Simulation summary

compound	space group	method	G_VRH [GPa]	isotropic Young's modulus in the Voigt–Reuss–Hill (VRH) scheme [GPa]	elastic constant C11 [GPa]	elastic constant C12 [GPa]	elastic constant C44 [GPa]	Poisson's ratio (Voigt–Reuss–Hill average)
CuAl2O4	Fd-3m	CHGNet 0.3.0 (machine-learned potential)	53.07	145.4	228.9	165.3	74.79	0.370